Q: What does DFT (r2SCAN) give for a Zn atom (bonded to 4 O; 3.57 Å from the defect) at an O vacancy (charge 0; the missing O was bonded to 1 In, 1 Ga and 2 Zn; nearest metals Zn at 1.6 Å, In at 1.9 Å, Zn at 2.3 Å, Ga at 2.5 Å and Zn at 3.2 Å) in amorphous In-Ga-Zn oxide (In:Ga:Zn = 1:1:2) (remark: such values missed their lab check; a learned potential made the glass; it may ionize in a larger cell; includes a lasting rearrangement of the glass; the sign means little, as η is near 1)?
A: The nuclear quadrupole coupling constant C_Q of ⁶⁷Zn is -16.8 MHz and the EFG asymmetry parameter η is 0.96.

Q: What does LAK on r²SCAN geometries give for an In atom (with a share of the trapped electrons; neighbours O at 2.20, 2.21 and 2.22 Å; nearest metal In at 2.81 Å; 2.24 Å from the defect) at an O vacancy (charge 0; the missing O was bonded to 3 In and 1 Ga; nearest metals In at 2.0 Å, Ga at 2.0 Å, In at 2.2 Å, In at 2.5 Å and Zn at 3.5 Å) in a-InGaZnO4 at a low density of 4.75 g/cm³ (remark: such values missed their lab check, which had only other elements; a learned potential made the glass)?
A: The quadrupole coupling constant C_Q of ¹¹⁵In is -147 MHz and the EFG asymmetry parameter η is 0.41.

Q: What does PBEsol on r²SCAN geometries give for P on Ir's site at the coherent twin boundary on (111) in Ir (Fm-3m) (remark: not checked against measurements; a lower structure may be missing)?
A: The segregation energy at the site closest to the fault plane (negative = bound) is -0.157 eV.

Q: What does optB88-vdW//r²SCAN+rVV10 give for the reaction O-H* + Hf(NMe2)4 → O-Hf(NMe2)3* + HNMe2 (Hf(NMe2)4 = tetrakis(dimethylamido)hafnium) at a full inhibitor layer of (3-aminopropyl)triethoxysilane (bound by APTES + H* → SiC7H18NO2* + C2H6O; 1.4 per nm²), less one molecule per cell, on amorphous SiO2 surface bearing 4.1 OH groups per nm² (surface cell area 1.45 nm²) (remark: not checked against measurements; one patch of a glass that a learned potential made; the slab has a lower form)?
A: The energy change of reaction from isolated reactants to adsorbed products is -2.46 eV and the overall energy change of reaction from isolated reactants to isolated products is -1.99 eV.

Q: What does r²SCAN on PBEsol geometries give for interstitial S at the 1/2⟨111⟩ screw dislocation in Mo (Im-3m) (Burgers vector 1/2⟨111⟩, line along ⟨111⟩, one defect per 8.1 Å of line) (remark: this method missed its lab check in other metals)?
A: The dislocation binding energy E_b (E_b > 0 means attraction) is 3.64 eV.

Q: What does r²SCAN + spin-orbit coupling give for BaPd2Sb2 (I4/mmm) (r2SCAN structure) (remark: without dispersion, so weakly bound layers or chains may lie too far apart)?
A: The resistivity–mean free path product for transport along a, constant-λ approximation is 17.9 ×10⁻¹⁶ Ω m², the (ρ₀λ)_c, constant mean free path is 13.5 ×10⁻¹⁶ Ω m² and the resistivity scaling figure of merit ρλ (constant-λ approximation, from orientation-averaged σ) is 16.1 ×10⁻¹⁶ Ω m².

Q: What does DFT (r2SCAN) give for a N interstitial defect in α-alumina (R-3c) (lowest-energy configuration for each charge state) (remark: the same atoms are lower as another defect; a doubtful state; not checked against measurements)?
A: The lowest eigenvalue of the elastic dipole tensor in charge state -3, with the Fermi level at the VBM (positive for lattice expansion) is 8.3 eV, the middle of the three eigenvalues of the elastic dipole P, charge state q = -3, Fermi level pinned at the VBM, P > 0 for expansion is 38.7 eV and the largest elastic dipole eigenvalue at charge -3, Fermi energy at the valence-band maximum (positive if the lattice expands) is 43.0 eV.

Q: What does a collision-limit estimate on ωB97M(2)//PBE0-D3(BJ) give for the gas-phase reaction AlEt3(NMe3) → AlEt3 + NMe3 (remark: not checked against measurements)?
A: The maximum possible log10 k∞ at 200 °C, k∞ in s⁻¹ is 6.7, the maximum possible log10 k∞ at 300 °C, k∞ in s⁻¹ is 8.8 and the maximum possible log10 k∞ at 400 °C, k∞ in s⁻¹ is 10.3.

Q: What does DD-r²SCAN give for a substitutional Cu impurity at the Si site in 3C-silicon carbide (F-43m) (lowest-energy configuration for each charge state) (remark: the spin is unsure; not checked against measurements)?
A: The lowest eigenvalue of the elastic dipole tensor in charge state +1, with the Fermi level at the VBM (positive for lattice expansion) is -0.9 eV, the middle of the three eigenvalues of the elastic dipole P, charge state q = +1, Fermi level pinned at the VBM, P > 0 for expansion is 6.6 eV and the largest elastic dipole eigenvalue at charge +1, Fermi energy at the valence-band maximum (positive if the lattice expands) is 6.6 eV.

Q: What does ωB97M-V/SMD//B3LYP-D4 with 12 explicit outer waters give for aqueous [Ir(NH2OH)(H2O)5]³⁺ (octahedral, singlet, ligand bound by 1 amine N, protonated at O on N; ligand, in any protonation state: hydroxylamine)?
A: The intrinsic atomic orbital charge summed over the explicit outer waters is 0.93 e.

Task: estimate the LAK ΔSCF on r²SCAN geometries result for an O atom (neighbours In at 2.05 Å (which has 4 O), Zn at 2.12 Å (4 O), Zn at 2.14 Å (5 O), Zn at 2.19 Å (5 O); 2.74 Å from the defect) at an O vacancy (charge 0; the missing O was bonded to 1 In and 3 Zn; nearest metals In at 1.7 Å, Zn at 1.8 Å, Zn at 1.9 Å, Zn at 2.3 Å and Zn at 3.4 Å) in a-In-Zn-O (cation ratio In:Zn = 1:3) (remark: not checked against measurements; a learned potential made the glass).
Answer: O 1s chemical shift in binding energy, referenced to the average of all O sites in the defect-free film 0.06 eV

Task: estimate the r²SCAN+rVV10 result for polar orthorhombic (Pca21) Hf0.5Zr0.5O2 with Al on 12.5% of the cation sites and Nb on 12.5% of the cation sites (stress-free, one quasi-random Hf12Zr12Al4Nb4O64 cell, single domain, axis 1 the long one and 3 along the polarization as counted from fluorite) (remark: not checked against measurements).
Answer: second-order elastic constant C11 230 GPa, second-order elastic constant C22 363 GPa, second-order elastic constant C33 350 GPa, second-order elastic constant C23 116 GPa, second-order elastic constant C13 46 GPa and second-order elastic constant C12 87 GPa

Task: estimate the HSE06 on r²SCAN geometries result for a Zn atom (bonded to 4 O; 2.91 Å from the defect) at an O vacancy holding one H (charge +1; as H on metal; the missing O was bonded to 2 Ga and 2 Zn; nearest metals Ga at 1.7 Å, Zn at 2.5 Å, Zn at 2.7 Å, Zn at 3.4 Å and Ga at 3.6 Å) in a-Ga-Zn-O (cation ratio Ga:Zn = 1:2) (remark: such values missed their lab check; a learned potential made the glass; includes a lasting rearrangement of the glass).
Answer: nuclear quadrupole coupling constant C_Q of ⁶⁷Zn 35.1 MHz

Q: What does DFT (r2SCAN) give for an In atom (bonded to 6 O; 3.66 Å from the defect) at an O vacancy (charge +2; the missing O was bonded to 4 In; nearest metals In at 2.3 Å, In at 2.3 Å, In at 2.3 Å, In at 2.5 Å and In at 3.3 Å) in a-In-Zn-O (cation ratio In:Zn = 1:1) (remark: not checked against measurements; a learned potential made the glass; the structure isn't a minimum in HSE06; includes a lasting rearrangement of the glass; without the cell's charged background, about 0.2 eV higher per unit of positive charge; with the core hole its sign may differ)?
A: The initial-state ΔBE(In 1s) vs. the In mean in the defect-free film is 0.06 eV and the initial-state ΔBE(In 1s) vs. the same atom without the defect is 0.03 eV.

Task: estimate the LAK + Boltzmann transport with a constant mean free path result for tetragonal Pt-Ga compound Pt3Ga (I4/mcm) (r2SCAN lattice parameters and atomic positions) (remark: not checked against measurements; the lattice has imaginary phonons at 295 K in one or more functionals).
Answer: three-axis average of the transverse orbital MR at a field-mean free path product of 100 T nm 1.5 %, three-axis average of the transverse orbital MR at a field-mean free path product of 1000 T nm 33 %, orbital Δρ/ρ (B ∥ I, three-axis average, Bℓ = 100 T nm) 0.80 % and orbital Δρ/ρ (B ∥ I, three-axis average, Bℓ = 1000 T nm) 18 %

Q: What does r²SCAN on an unrelaxed geometry taken from a crystal give for gaseous Mo(iPr-amd)(C5Me5)(CO)2 (from the crystal with space group Pnma, 4 formula units per primitive cell)?
A: The energy of the S = 1 state relative to the S = 0 state is 183 kJ/mol.

Q: What does B3LYP-D4/C-PCM give for the second intermediate in the aqueous cleavage of the Si-O bond of SiF3-OPO(OH)2 (a cluster model of phosphosilicate glass) by water (helped by H3PO4) (3 further explicit waters, etchant at 1 mol/L, associative path; at this point: adduct)?
A: The Si–O distance to the leaving group is 1.682 Å.

Task: estimate the transition-state theory on optB88-vdW//r²SCAN+rVV10 result for the reaction [C4H4S]* + Ru(tmm)(CO)3 → [C4H4S]Ru(tmm)(CO)2* + CO (Ru(tmm)(CO)3 = tricarbonyl(trimethylenemethane)ruthenium) at a full inhibitor layer of thiophene (bound by thiophene → C4H4S*; 2.5 per nm²), less one molecule per cell, on clean Ru(0001) (10 Pa gas pressure, 1.57 nm² cell) (remark: not checked against measurements; from a constrained structure, not a true saddle; other bonds change too; the top may be a constrained point on the way into the layer; with estimated vibrations).
Answer: log₁₀ of the net reaction rate per surface site (s⁻¹) at 150 °C, side reactions ignored 1.7, log₁₀ of the net reaction rate per surface site (s⁻¹) at 250 °C, side reactions ignored 1.0 and log₁₀ of the net reaction rate per surface site (s⁻¹) at 350 °C, side reactions ignored 0.6

Task: estimate the ωB97M-V//ωB97X-D3(BJ) result for gaseous Ga(OAc) (name: (acetato)gallium).
Answer: Ga 4s weight in the hole orbital created by vertical ionization 44 %, O 2p weight in the hole orbital created by vertical ionization 34 %, Ga 4p weight in the hole orbital created by vertical ionization 12 %, C 2p weight in the hole orbital created by vertical ionization 5 % and √⟨r²⟩ of the orbital emptied upon vertical ionization 2.0 Å

Q: What does CCSD(T)//ωB97X-D3(BJ) give for e + TiCl(NH2)3 → Cl + Ti(NH2)3+ + 2e (dissociative ionization, gas phase) (remark: not checked against measurements; some of this molecule's thresholds have a large triples correction)?
A: The thermochemical threshold at 0 K is 11.02 eV.

Q: What does DD-PBE0 on HSE06 geometries give for the In vacancy paired with a substitutional Ga impurity at the In site in bixbyite indium oxide (charge 0, spin 1/2, on the In site with 6 O at a mean 2.19 Å and the In site with 6 O at a mean 2.19 Å, about C1 symmetry, nucleus: In with 6 O at 2.09 to 2.49 Å, 2.49 Å from the atom with the most spin) (remark: the isotropic part lacks core polarization)?
A: The isotropic hyperfine coupling constant a_iso for ¹¹⁵In is -30.1 MHz and the ¹¹⁵In anisotropic HF coupling A_aniso (A∥ = A_iso + 2A_aniso) is 0.65 MHz.

Task: estimate the rev-vdW-DF2//r²SCAN+rVV10 result for the reaction SiH2Br2(g) → SiH2Br* + Br* (dissociative adsorption; the two halves go to the two atoms of one dimer) at whichever two nearby dimer atoms give the lowest path (bare Si and bare Si) on bare silicon (001) wafer surface, 2×1 reconstructed (2.36 nm² supercell) (remark: not checked against measurements).
Answer: precursor-state adsorption energy before reaction (negative = bound) -0.55 eV and energy change on going from the separated reactants to the product -2.42 eV

Task: estimate the HSE06 on r²SCAN geometries result for an O atom (bonded to 1 In, 1 Ga and 1 Zn; to 3 In and 1 Zn without the defect; 2.40 Å from the defect) at interstitial H (charge -1; as a hydroxyl; nearest metals In at 2.4 Å, In at 2.5 Å, Ga at 2.9 Å, Ga at 2.9 Å and In at 3.1 Å) in a-In–Ga–Zn–O with cation ratio In:Ga:Zn = 4:2:3 (remark: such values missed their lab check; a learned potential made the glass; it may ionize in a larger cell; metals trap two of the electrons, and in HSE06 such forms are almost never as stable as charge +1; includes a lasting rearrangement of the glass).
Answer: ¹⁷O quadrupole coupling C_Q (eQV_zz/h) 6.24 MHz

Task: estimate the rev-vdW-DF2 result for the cleavage of one Cl atom from adsorbed CH3Cl to form CH3* and Cl* on the Sc/Si termination of ScSi(010) (axes chosen so that c < a < b) (remark: this method missed its lab check; the program warned about an electronic state).
Answer: activation barrier relative to the adsorbed reactant 0.10 eV

Task: estimate the r²SCAN+rVV10 result for Si0.5Ge0.5(100)-(2×1), with one H on each dimer atom, after replacing 6.5 H per nm² by Br (1.23 nm² supercell) (remark: from a provisional projection; one random arrangement of the alloy).
Answer: avg. ICOHP of intact Si–Ge/Si–Si back bonds, before modification, surface Si binding 1 added Br -5.32 eV and modified-surface average ICOHP of uncleaved back bonds to germanium and silicon, for surface silicon bound to 1 of the introduced bromine atoms -5.25 eV

Task: estimate the optB88-vdW//rev-vdW-DF2 result for Al(C2H5)Cl2 surface species on a RuAl(100) slab with aluminum termination (remark: the same calculation in rev-vdW-DF2 missed its lab check).
Answer: adsorption energy, with more negative values meaning stronger binding -2.34 eV and formation energy w.r.t. Al(s) + CH4(g) + HCl(g) + H2(g) -3.35 eV

Task: estimate the hybrid DFT (HSE06) result for interstitial H in β-Si3N4 (P63/m) (net spin 1 μB at charge 0 and 0 μB at charge -1, in a metastable form at charge 0) (remark: one charge is never the lowest (negative U)).
Answer: mass-weighted structural difference ΔQ = (Σ m_i ΔR_i²)^½ between charge states 0 and -1 1.62 amu^½ Å and ΔR_max between charge states 0 and -1 0.29 Å

Q: What does DFT (PBEsol) give for Al randomly substituted for Ru in tetragonal Ru-Al compound Ru2Al3 (I4/mmm) (Ru-site fraction 8%, overall site fraction 3.0/100)?
A: The rms displacement u_rms of atoms from their lattice sites is 0.08 Å and the largest principal strain against the perfect crystal at equal volume (in any cell, uncertain by up to 2 points) is 0.6 %.

Task: estimate the scalar-relativistic MP2 result for an isolated pair of neutral V and Cu atoms (lowest electronic state found, head-on collision, by centre-of-mass energy) (remark: not checked against measurements).
Answer: distance of closest approach r_0 at E = 1 eV 1.763 Å, distance of closest approach r_0 at E = 3 eV 1.632 Å, distance of closest approach r_0 at E = 10 eV 1.401 Å, distance of closest approach r_0 at E = 100 eV 0.933 Å, distance of closest approach r_0 at E = 300 eV 0.715 Å and distance of closest approach r_0 at E = 1000 eV 0.518 Å

Q: What does ωB97M-V//r²SCAN+rVV10 give for the reaction Zr(CH3)* + F* + Al(CH3)3(g) → Zr(CH3)2* + AlF(CH3)2(g) at a top Zr atom (originally bonded to 6 F) on β-ZrF4 (100) surface (1.54 nm² supercell) (remark: not checked against measurements)?
A: The ΔE of ligand uptake is 0.41 eV.

Task: estimate the ωB97M-V//ωB97X-D3(BJ) result for the gas-phase dissociation SiH2(NEt2)⁺ → SiH2⁺ + NEt2 (remark: not checked against measurements).
Answer: dissociation energy at 0 K 5.81 eV

Task: estimate the ωB97M-V/SMD//B3LYP-D4 result for the first transition state in the aqueous cleavage of the Si-O bond of Si(OH)F2-OSi(OH)3 (a cluster model of SiO2) by HF with H3O⁺ (3 further explicit waters, etchant at 1 mol/L, its parts already together, associative path; at this point: Si-F forms).
Answer: Wiberg index of the scissile Si–O bond to the leaving group 0.70, IAO charge on the central Si atom 2.04 e, leaving O atom charge (IAO) -1.02 e and WBI of the forming Si–F bond 0.20